crystal & space group & system & method & result \\
\hline
C1 Si1 & P6$_3$mc & interstitial C at the Si core of the basal 30° Shockley partial, 4H polytype, Burgers vector 1/3⟨1-100⟩, line along ⟨11-20⟩, glide plane (0001), core structure: glide set, with its core atoms paired along the line, one defect per 12.3 Å of line & r2SCAN meta-GGA & distance of its best site from the core's centre (charge +1) 0.4 Å; excess Voronoi volume of its best site in the clean core (charge +1) 5.1 % \\
Ru & P6$_3$/mmc & interstitial Ru at the basal ⟨a⟩ edge dislocation, b = 1/3⟨11-20⟩, line direction ⟨1-100⟩, slip plane (0001), one defect per 9.3 Å of dislocation line & DFT (PBEsol) & distance of its best site from the core's centre 1.7 Å; excess Voronoi volume of its best site in the clean core 6.8 % \\